Formula, Symmetry, Method, Result
Zr4Mn, "I4/m, No. 87", DFT (r2SCAN), first-neighbor distance r(Zr–Mn) 2.87 Å
Pb10O4(BO3)3I3, "Cc, No. 9", DFT (r2SCAN), first-neighbor distance r(B–O) 1.36 Å; first-neighbor distance r(Pb–O) 2.21 Å; first-neighbor distance r(Pb–I) 3.47 Å
Sc4NiCu2Ag, "R-3m, No. 166", DFT (r2SCAN), first-neighbor distance r(Sc–Ni) 2.68 Å; first-neighbor distance r(Sc–Cu) 2.76 Å; first-neighbor distance r(Sc–Ag) 2.88 Å
Pb2Rh2O7 pyrochlore, -, DFT (r2SCAN), first-neighbor distance r(Rh–O) 1.99 Å; first-neighbor distance r(Pb–O) 2.20 Å
Ni2IrPt5, Pbam, DFT (r2SCAN), first-neighbor distance r(Ni–Pt) 2.67 Å; first-neighbor distance r(Ir–Pt) 2.68 Å; closest Pt–Pt contact distance 2.71 Å
Rh4PdPt2, "R-3m, No. 166", DFT (r2SCAN), closest Rh–Rh contact distance 2.65 Å; closest Pd–Pd contact distance 2.73 Å; closest Pt–Pt contact distance 2.73 Å
SrNiZn11, "C2/m, No. 12", DFT (r2SCAN), first-neighbor distance r(Ni–Zn) 2.50 Å; closest Zn–Zn contact distance 2.50 Å; first-neighbor distance r(Sr–Zn) 3.18 Å
RhPd6Pt5, Immm, DFT (r2SCAN), first-neighbor distance r(Pd–Pt) 2.74 Å; closest Pt–Pt contact distance 2.74 Å; closest Pd–Pd contact distance 2.75 Å; first-neighbor distance r(Rh–Pt) 2.75 Å
C14H9CuNO5, P21, r²SCAN+rVV10, first-neighbor distance r(H–C) 1.08 Å; first-neighbor distance r(C–O) 1.23 Å; first-neighbor distance r(N–C) 1.35 Å; closest C–C contact distance 1.37 Å; first-neighbor distance r(Cu–O) 1.91 Å
V2Pd8As, "Immm, No. 71", DFT (r2SCAN), first-neighbor distance r(Pd–As) 2.37 Å; closest Pd–Pd contact distance 2.66 Å; first-neighbor distance r(V–Pd) 2.69 Å
Ta2Nb3O12, Pbcn, DFT (r2SCAN), first-neighbor distance r(Nb–O) 1.84 Å; first-neighbor distance r(Ta–O) 1.95 Å
Zr5Rh3, "P63/mcm, No. 193", DFT (r2SCAN), closest Zr–Zr contact distance 2.76 Å; first-neighbor distance r(Zr–Rh) 2.77 Å